DFT results

monoclinic HfO2 (P21/c), Nb on Hf's site next to Si on Hf's site, net spin 0 μB at charge +1 and 1 μB at charge 0 by HISS (remark: such barriers missed their lab check, and real ones can be far lower) -> classical capture barrier from the configuration-coordinate curves (electron capture at charge +1) 0.31 eV, Marcus capture barrier (electron capture at charge +1) 0.30 eV